Calculated properties

* Mg5FeRh6 [Immm]: r2SCAN meta-GGA formation energy per atom -0.4 eV atom⁻¹
* Ag4 Po1 Se1 [No. 38]: r2SCAN meta-GGA formation energy per atom 0.0 eV atom⁻¹
* Ba2 Se5 Te1 Zn1 [No. 36]: r2SCAN+rVV10 formation energy per atom -1.3 eV atom⁻¹
* Cs1 La1 Se4 V1 [No. 11]: r2SCAN+rVV10 formation energy per atom -1.5 eV atom⁻¹
* In1 La12 Y3 [No. 123]: r2SCAN meta-GGA formation energy per atom -0.1 eV atom⁻¹
* C₃₄H₂₈O₂ [No. 2]: r2SCAN+rVV10 formation energy per atom -0.1 eV atom⁻¹
* TlUH2F8 [P-1]: r2SCAN+rVV10 formation energy per atom -2.8 eV atom⁻¹
* B12 Ca1 Sn1 [No. 225]: r2SCAN meta-GGA formation energy per atom -0.1 eV atom⁻¹